| Formula | Symmetry | Method | Unscreened Drude plasma energy [eV] | Lowest plasmon excitation energy [eV] | Q_LSP (−ε′/ε″) at 633 nm | Fraction of incident sunlight absorbed by an opaque specimen [%] | T_vis of a 10 nm film [%] | Width of the hyperbolic region [eV] |
|---|---|---|---|---|---|---|---|---|
| CoPd8 | I4/mmm | r²SCAN | 5.88 | 7.87 | 0.76 | 26 | 21 | 0.00 |